DFT results

## hydroxylated α-Al2O3(0001) termination with 15.3 μ-OH/nm², Al atom (bonded to 4 Cl) of intact adsorbed Al2Cl6, areal coverage of 0.73 per square nanometer
PBEsol ΔSCF on r2SCAN+rVV10 geometries results
remark: its lab check passed, but had no case like this; partly dissociated, with a bond stretched by over 18%; its calibration, in a metal, may not carry over
binding energy E_b of the aluminum 2p3/2 level with respect to the vacuum level of the surface without adsorbates (calibrated to one measured line): 78.53 eV

## AlN(0001) with a 3:4 ratio of adsorbed F to top-layer Al, surface Al atom (bonded to 3 N; 2.1 Å below the adsorbate-free surface's top heavy atom) beside intact adsorbed pyridine, areal coverage of 1.00 per square nanometer
r2SCAN ΔSCF on r2SCAN+rVV10 geometries results
remark: its lab check passed, but had no case like this; the slab has an unscreened polarization field; the slab's own field lowers the top's lines by roughly 0.55 eV against the substrate's; its calibration, in a metal, may not carry over; a bond of the surface opens
binding energy E_b of the aluminum 2p3/2 level with respect to the vacuum level of the surface without adsorbates (calibrated to one measured line): 80.56 eV